Simulation summary

(010) Ca5ZnO6 surface (space group No. 12), d_slab = 5.0 Å by HSE06 => calculated bandgap energy 2.2 eV